DFT results

Task: estimate the r2SCAN+rVV10 result for cubic LuPd(110)/tetragonal YPO4(110) (remark: this method failed a lab check: work of separation).
Answer: work of separation 1.09 J/m²

Task: estimate the r2SCAN+rVV10 result for monoclinic Ni3Sn4(100)/hexagonal BeO(10-10).
Answer: shortest distance across 1.93 Å and interface dipole 0.72 eV